Computed values

Compound & Symmetry & Case & Method & Remark & Result \\
\hline
In6SSe8 & Cm & neutral In vacancy (site 2 of 6), 45-atom cell, from the pure elements & DFT (LDA) & doubtful: it includes the strain energy of another functional's geometry & E_f 3.26 eV \\
triclinic ordered ReS0.5Se1.5 & P-1, triclinic & P on the Se site (site 2 of 3), substituted fraction x = 1/18 & PET-OMat-S+D3(BJ) (machine-learned potential) & - & energy of substitution 1.08 eV \\
tetragonal Sr2Au4Al3Ge & P-4m2, tetragonal & As on the Ge site, substituted fraction x = 1/4 & r²SCAN-L & doubtful: it includes the strain energy of another functional's geometry & energy of substitution -0.09 eV \\
TiFePt2 & I4/mmm & - & DFT-r2SCAN & - & net spin moment 0.67 μB per atom \\
monoclinic Nb3WMo2 & Cm, monoclinic & (010) slab, thickness t = 9.6 Å & DFT-PBEsol & - & vacuum work function 4.02 eV \\
Au2Ag3 & R-3m & - & EAM (force field) & - & incompressibility 122 GPa \\
monoclinic Ca2CdI6 & C2/m, monoclinic & 2D sheet, layer number N = 1 & HISS & - & calculated band-gap energy 4.25 eV \\
monoclinic ordered Mg0.25Zn0.75O & P21/m, monoclinic & neutral missing O atom (next to 6 Zn), 32-atom supercell, elemental reference states & DFT-HSE06 & doubtful: it includes the strain energy of another functional's geometry & E_f 4.50 eV \\
TaMoSi & Pnma & (100) surface, 10.2 Å film & DFT-r2SCAN & - & average nearest-neighbour interatomic distance 2.502 angstrom; slab thickness between the outermost nuclei 8.951 angstrom; closest atom–atom distance 2.367 angstrom \\
Ca2MnBr6 & - & neutral Ca vacancy in a sheet, 27-atom cell & DFT (LDA) & - & CBM depth below vacuum 6.71 eV \\
WNi2 & Immm & neutral Ni vacancy, 27-atom cell, Ni-rich & GAM & doubtful: it includes the strain energy of another functional's geometry & E_f 3.37 eV \\
trigonal molybdenum phosphide (MoP) & P3m1, trigonal & Pt on the Mo site, substituted fraction x = 1/18 & rev-vdW-DF2 & - & DOS near E_F (about ±0.4 eV) 0.408 states/eV per atom \\